Calculated properties

Q: What does PBEsol give for magnesium substituting for silver in AgTaS3 (space group Cmcm, No. 63) (1-in-6 replacement)?
A: The ΔE_sub is -1.73 eV.

Task: estimate the r2SCAN result for Zr substituting for Ta in K4Ta3NbO12 (space group Im-3m) (1 in 6).
Answer: lattice parameter along the a axis 8.045 Å, avg. dopant–NN distance (6 neighbors) 2.084 Å and relative change in mean atomic volume 2.324 %

Task: estimate the SCAN result for Te substituting for P (next to 3 Al and 1 In) in InAl5P6 (space group C222) (1 in 12).
Answer: theoretical maximum bandgap in the neighbourhood of the Fermi energy 1.693 eV and theoretical gap between the highest occupied and lowest unoccupied levels 0.000 eV

Task: estimate the DD-PBE0 result for Au substituting for Be in zinc-blende BeSe (space group F-43m) (1 in 27) (remark: doubtful).
Answer: M_tot per cell 1 Bohr magnetons

Task: estimate the vdW-DF3-opt1 result for a thin film exposing the (110) face of Ru2Rh2NiAl5 (roughly 8 Å in thickness, outermost Ru sites occupied by Cu).
Answer: theoretical band gap 0.00 eV

Task: estimate the HSE06 result for indium substituting for silver (site 3 of 3) in Ba6Ag5Ga (space group C2/m, No. 12) (1-in-10 replacement).
Answer: ΔE_sub -0.48 eV

Q: What does r2SCAN+SOC give for Rh2CuAl8 (space group C2/m, No. 12)?
A: The E_f is -0.48 eV/atom.

Q: What does TM give for an isolated sheet of Hf4Se5Te3 (space group Pm, No. 6) (layer count 2)?
A: The E_vac − EF is 4.97 eV.